First-principles data

compound  space group  functional  B<sub>0</sub> [GPa]
Ti2CoPd3Ge3  Amm2  SevenNet-l3i5 (machine-learned potential)  158